DFT results

With ωB97M-V//ωB97X-D3(BJ), we obtain for gaseous RuBr2(CO)2⁺ (doublet, cation of: dibromodicarbonylruthenium) (remark: a ground state's spin is unsure) an electronic energy of the quartet relative to the doublet of 0.09 eV. With RPBE, we obtain for the structure consisting of two bcc Mo(110) leads separated by 7 monolayers of bcc W(110) (stack given from the bottom up, maximum strain 0.4%, parallel close-packed rows) (remark: the same calculation in r2SCAN missed its lab check; an idealized interface) a work of adhesion between the tungsten and the upper molybdenum of 5.74 J/m². Calculations on polar o-HfO2 with 6.25% of the cations replaced by Ce (in-plane cell vectors of the polar phase's (111) plane scaled by +3% biaxial strain, own orientation of lowest energy, one special quasi-random Hf30Ce2O64 cell) with r2SCAN+rVV10 yield a mean Bader charge on Ce atoms of 2.42 e, a mean Bader charge on Hf atoms of 2.73 e and a mean Bader charge on O atoms of -1.36 e. Calculations on the reaction O-[C3H9Si]* + RuCp2 → O-Ru(C5H5)* + [C3H9Si]C5H5 (RuCp2 = bis(cyclopentadienyl)ruthenium) at a full inhibitor layer of (dimethylamino)trimethylsilane (bound by SiMe3(NMe2) + H* → SiC3H9* + C2H7N; 2.8 per nm²), less one molecule per cell, on amorphous SiO2 with 4.1×10¹⁴ OH/cm² (cell footprint 1.45 nm², gas pressure set to 10 Pa) with transition-state theory on optB88-vdW//r2SCAN+rVV10 (remark: not checked against measurements; a higher saddle may lie on the way; an unconfirmed saddle; one patch of a glass that a learned potential made; the slab has a lower form; with estimated vibrations) yield a base-10 logarithm of the unimolecular rate constant from the adsorbed state in s⁻¹ at 250 °C of -25.1. With HSE06-D3//r2SCAN+rVV10, we obtain for CO2 adsorbed on hydroxylated monoclinic HfO2(-111), with 2.3 terminal OH, 2.3 bridging OH and 2.3 H2O per nm² (coverage 0.76 per nm², intact) (remark: not checked against measurements) an E_ads (negative for stable adsorption) of -0.91 eV. With r2SCAN with spin–orbit coupling, we obtain for Mo6AgTe6 in C2/m, monoclinic (relaxed using the r2SCAN functional, b the shortest axis and a the longest) (remark: without dispersion, so weakly bound layers or chains may lie too far apart) a ⟨v_F⟩ of 2.35 ×10⁵ m/s. Calculations on Pd on W's site in 2H-WS2 in P63/mmc with HSE06 (remark: unreliable, as a larger cell changes the relaxation energy greatly) yield an average phonon energy for electron capture in charge state 0 of 23 meV. Calculations on the gas-phase reaction Y(NiPr2)3 → Y(NHiPr)(NiPr2)2 + propene with PBE0-D3(BJ) (remark: not checked against measurements) yield a 298 K reaction enthalpy of 91.0 kJ mol⁻¹ and a reaction entropy at 298 K and 1 bar of 205 J/(mol K). Calculations on MgNi2P in Pnma (r2SCAN structure, axes c < b < a) with HSE06 + Boltzmann transport with a constant relaxation time (remark: the same calculation in r2SCAN missed its lab check on Hall coefficients for a constant mean free path; a component's sign depends on the scattering that is assumed; so anisotropic that a polycrystal's value can lie far from the mean) yield a weak-field ordinary Hall coefficient at 295 K with the magnetic field along the a axis of -2.62 ×10⁻¹⁰ m³/C, an ordinary low-field Hall coefficient R_H for B ∥ b at 295 K (negative for electrons) of -4.28 ×10⁻¹⁰ m³/C, an ordinary part of the weak-field Hall coefficient at 295 K for H//c (R_H < 0 if electron-like) of 4.97 ×10⁻¹⁰ m³/C and a directionally averaged low-field Hall coefficient R_0 at T = 295 K of -0.642 ×10⁻¹⁰ m³/C. With HSE06 (partly with r2SCAN force constants) + T-matrix and Boltzmann transport, we obtain for Er on Ga's site in ZnInGaO4 in R3m (ordered model, neutral, 1e20 defects/cm³, averaged over directions) (remark: the same calculation in r2SCAN missed its lab check; the real, disordered material conducts heat much less well; probably a little high, from the phonon mesh) a κ_L reduction at 300 K of 19 % and a 300 K thermal resistivity rise due to defects of 9.0 m K/kW. Calculations on gaseous Mo(OEt) (name: ethoxomolybdenum) with B2GP-PLYP-D3(BJ)//ωB97X-D3(BJ) (remark: not checked against measurements) yield a VIE of 7.20 eV, an adiabatic ionization potential of 6.92 eV, an EA_vert of 0.56 eV, an EA (adiabatic) of 0.63 eV and a VDE (anion) of 0.65 eV. Calculations on the transformation of H2O plus Ge(OH)(GeH3)2(SiH3) into GeH4 plus Ge(OH)2(GeH3)(SiH3) under aqueous conditions (non-ionized species at 1 mol·L⁻¹ in pure water, solvent not modeled explicitly) with DLPNO-CCSD(T)/CBS//B3LYP-D4 plus ωB97M-V/SMD solvation (remark: checked against only a few measurements) yield a reaction free energy at 25 °C of -4.9 kJ mol⁻¹. Calculations on isolated Nb atom on free-standing monolayer h-BN with a tetravacancy (one N and its 3 neighbours removed) whose 6 rim sites are occupied by O (at the transition state for crossing the sheet) with r2SCAN+rVV10 (remark: the top is a crossing of two electronic states) yield a perpendicular distance from the mid-plane of the sheet of 0.52 Å, an electrons lost by Nb according to Bader charge analysis of 0.60 e, a Hirshfeld atomic spin moment, Nb of 3.19 μ_B, a net spin moment of 5 μ_B, a nearest-neighbour Nb–O distance of 2.34 Å and a sheet deformation energy of 0.19 eV. With PBEsol + Boltzmann transport with a constant mean free path, we obtain for Sn4Ni3 in C2/m, monoclinic (relaxed using the r2SCAN functional, b the shortest axis and a the longest) (remark: the same calculation in r2SCAN missed its lab check; so anisotropic that a polycrystal's value can lie far from the mean) an apparent charge-carrier density from the modulus of the mean Hall constant at 295 K of 1.92 ×10²² cm⁻³ and a 295 K Hall mobility per nm of MFP of 2.32 cm²/(V s). With r2SCAN+rVV10, we obtain for wurtzite AlN with 37.5% Sc on the cation sublattice (fully relaxed Al30Sc18N48 supercell, one special quasi-random structure) a density of 3.399 g cm⁻³, an effective polar phonon frequency perpendicular to c of 609 cm^-1 and an effective polar-mode frequency along the c-axis of 487 cm^-1. With HSE06 + Boltzmann transport with a constant mean free path, we obtain for D011 NiAl3 (r²SCAN meta-GGA geometry, axes labelled b, a, c from longest to shortest) (remark: not checked against measurements) a transverse orbital magnetoresistance Δρ/ρ at Bλ = 100 T nm (averaged over three axes) of 2.6 %, a transverse orbital magnetoresistance Δρ/ρ at Bλ = 1000 T nm (averaged over three axes) of 57 %, a three-axis-averaged longitudinal orbital magnetoresistance at Bλ = 100 T·nm of 1.7 % and a three-axis-averaged longitudinal orbital magnetoresistance at Bλ = 1000 T·nm of 26 %.